Computed values

BaGa2GeO6 in R3, R3-type order, 33% pairs of dissimilar atoms | LAK (remark: doubtful: it includes the strain energy of another functional's geometry) | energy measured from that of the R-3 ordering with an unlike-pair fraction of 67% 86.50 meV/atom
Rb2BaPtO4 in I-4m2 | DFT (r2SCAN) | V/N 18.6 Å³/atom
Hf2Co2Ag in P4/mbm | DFT (PBEsol) | formation enthalpy -0.28 eV atom⁻¹
Cs2AgAuS2 in Pmma | DFT (PBEsol) | crystallographic density D_x 6.261 g/cm³ | average distance from each atom to its closest neighbor 2.848 Å
Cr2TaNbC4 in R-3m, R-3m order with 40% unlike pairs | DFT (r2SCAN) | lattice parameter along the a axis 3.116 Å | lattice constant c 29.08 Å | crystallographic density D_x 8.675 g/cm³ | average distance from each atom to its closest neighbor 2.150 Å
MgZn2HgSe4 in I-4 | TM | calculated lowest direct bandgap 1.112 eV
LaYMn2CSi2 in Cm | DFT (PBEsol) | DOS near E_F (about ±0.2 eV) 0.829 states/eV per atom
Al2FeCu2 in I4/mmm | DFT (PBEsol) | calculated bandgap 0.00 eV
TiAl6 in C2/m | PET-OMAD-S (machine-learned potential) | V/N 16.1 Å³/atom
Ni5Co2Pt4 in Cm | MACE-MPA-0 (machine-learned potential) | bulk modulus K 218 GPa
Cs2H2Te in C2/c, +2% biaxial strain in the (010) plane | DFT (PBEsol) | effective mass of electrons 0.56 m₀
Ba2HfSnS6 in Pmn21 | DFT (r2SCAN) | formation enthalpy -1.70 eV atom⁻¹